Computed values

| crystal | symmetry | theory | atomic volume [Å³/atom] |
|---|---|---|---|
| LuHf2In5 | No. 65 | PET-OMAD-S (machine-learned potential) | 22.0 |